gallium(III) nitride (GaN), Al_Ga–Li_Ga, charge 0, spin 1, about C1 symmetry, nucleus: Ga with 4 N at 1.92 to 1.94 Å, 1.94 Å from the atom with the most spin by PBEsol on HSE06 geometries (remark: the isotropic part lacks core polarization) => ⁶⁹Ga isotropic hyperfine coupling -36.6 MHz, ⁶⁹Ga anisotropic hyperfine parameter b (A∥ = a + 2b) 1.00 MHz